{"formula": "Ge2BiSbTe5", "sg": "Cm", "case": "Si substituting for Sb, 1 in 4", "xc": "PBEsol", "lattice parameter along the a axis [Å]": 13.33, "lattice parameter b [Å]": 6.016, "c-axis lattice parameter [Å]": 9.451, "average of the 6 shortest interatomic distances from the doping site [Å]": 2.879, "change in cell volume per atom [%]": -1.505}